Calculated properties

rev-vdW-DF2 predicts that O-doped stepped Ir(211) (one dopant atom on the Ir site 2.2 Å below the surface) (O shifts off the site during geometry optimization) (remark: metastable, as the impurity lies over 1 eV lower away from the site) has a height of the oxygen atom over the uppermost atoms of the pristine surface of -3.24 Å, a distance of O from the ideal lattice position of 1.06 Å, an O–Ir nearest-neighbour distance of 2.01 Å, a Bader charge on O of -0.76 e and a maximal displacement magnitude among host atoms of 0.18 Å.
HSE06 (partly with r²SCAN force constants) + T-matrix and Boltzmann transport gives H on O's site in wurtzite BeO (space group P63mc) (charge +1, no free-carrier scattering, 1e20 defects/cm³, averaged over directions) (remark: the same calculation in r2SCAN missed its lab check on dopants that give free carriers; the defect's scattering is probably a little low) a phonon thermal conductivity at 200 K of 314 W/mK, a phonon thermal conductivity at 400 K of 158 W/mK and a phonon thermal conductivity at 600 K of 110 W/mK.
r²SCAN+rVV10 gives the reaction N-H* + SiH2(NHtBu)2 → N-SiH2(NHtBu)* + tBuNH2 (first ligand exchange) on β-Si₃N₄(0001) terminated with 6.0 NH₂ and 6.0 NH groups per nm² (1.50 nm² surface cell) a change in activation energy on including ZPE, with the adsorbed state as the initial state of -0.10 eV, a ΔE_ZPE of the TS with respect to the separated reactants of -0.08 eV, a ZPE contribution to the adsorption energy of the precursor state before reaction of 0.02 eV and a zero-point energy correction to the reaction energy from the separated reactants to the separated products of 0.03 eV.
HSE06 on r²SCAN geometries gives an O atom (bonded to 2 In, 1 Ga and 1 Zn; to 3 In and 1 Ga without the defect; 2.83 Å from the defect) at an O vacancy holding one H (charge -1; as H on metal; the missing O was bonded to 2 In and 1 Zn; nearest metals In at 1.9 Å, Zn at 2.2 Å, In at 2.2 Å, Ga at 3.3 Å and Ga at 3.6 Å) in amorphous InGaZnO4 (remark: such values missed their lab check; a learned potential made the glass; it may ionize in a larger cell; metals trap two of the electrons, and in HSE06 such forms are almost never as stable as charge +1; includes a lasting rearrangement of the glass) a nuclear quadrupole coupling constant C_Q of ¹⁷O of 3.65 MHz.
RPBE gives GaN (space group P6₃mc) (hexagonal wurtzite, shear plane (11-22), shear direction [11-2-3], cell otherwise free to deform) a shear stress (true) at 21% applied shear strain of 19.5 GPa, a shear stress (true) at 24.5% applied shear strain of 20.1 GPa, a shear stress (true) at 26.2% applied shear strain of 20.0 GPa and a shear stress (true) at 28% applied shear strain of 18.7 GPa.
r²SCAN+rVV10//rev-vdW-DF2 gives the reaction Ru(acac)3(g) + 3/2 Si2H6(g) → Ru(s) + 3 SiH3OC(CH3)(CHC(CH3)(O))(g) (acac: acetylacetonate) (remark: this method missed its lab check, putting depositions too far uphill) an electronic reaction energy ΔEr of -1.61 eV, a reaction free energy at 200 °C with each gas at 1 bar of -2.06 eV, a reaction free energy at 300 °C with each gas at 1 bar of -2.16 eV and a reaction free energy at 400 °C with each gas at 1 bar of -2.26 eV.
HSE06-D3//r²SCAN+rVV10 gives F₂ adsorbed on low-cristobalite SiO₂(101) with a surface Si–CH₃ density of 4.9 nm⁻² (adsorbed as the whole molecule, 0.61 per square nanometre) (remark: not checked against measurements; at best metastable, as a reacted form is lower in r2SCAN+rVV10) a binding energy to the surface (negative if bound) of -0.04 eV.
HSE06+rVV10 on r²SCAN+rVV10 geometries predicts that single Na atom on freestanding 1T-SnS₂ monolayer with one S vacancy in the top S layer (remark: not checked against measurements; a trap on the path costs more to leave) has an out-of-plane diffusion barrier across the sheet from the top side, from the landing site of 1.63 eV and an energy barrier for penetration through the sheet from below, measured from the landing site of 2.15 eV.
r²SCAN+rVV10//rev-vdW-DF2 predicts that the decomposition of SiFN(CH₃)₂* into N(CH₃)₂* + SiF* on the Si-terminated (021) facet of TiSi₂ in the C49 structure (cell axes a < c < b) (remark: not checked against measurements) has a reaction energy with each species adsorbed separately of -0.43 eV.
r²SCAN+rVV10 gives HfCl4 adsorbed on a full inhibitor layer of pyridine (bound by pyridine → C5H4N* + ½ H2; 4.6 per nm²) on clean (110) surface of molybdenum (1.54 nm² supercell) (remark: not checked against measurements) a molecular ΔE_ads (negative for binding) of -0.48 eV.
harmonic transition-state theory on optB88-vdW//rev-vdW-DF2 predicts that the reaction Al(CH3CH(CH2)CH3)(dmap)* → Al(CH3CH(CH2)CH3)* + dmap* on Al/Ni-terminated NiAl(110) (dmap: 1-dimethylamino-2-propoxide) (remark: the same calculation in rev-vdW-DF2 missed its lab check on barriers; the saddle has no imaginary mode on a rigid slab; a much lower path may exist; DFT didn't follow the whole path) has a log₁₀ of the forward rate constant kf (s⁻¹) at 200 °C of -1.6, a log₁₀ of the forward rate constant kf (s⁻¹) at 300 °C of 1.0, a log₁₀ of the forward rate constant kf (s⁻¹) at 400 °C of 2.8 and a log10 of the reverse rate coefficient in s⁻¹ per surface site at 300 °C, for unit coverages of the reacting species of 7.8.
r²SCAN+rVV10 predicts that cubic rocksalt (B1) Al₀.₈₃Sc₀.₁₇N with 50% gallium substitution on the cation sublattice (0 GPa, Ga₂₄Al₁₆Sc₈N₄₈ quasirandom supercell, single configuration) has a mean Bader charge on Ga atoms of 1.74 e, a mean Bader charge on Sc atoms of 1.92 e, a mean Bader charge on Al atoms of 2.53 e and a mean Bader charge on N atoms of -2.03 e.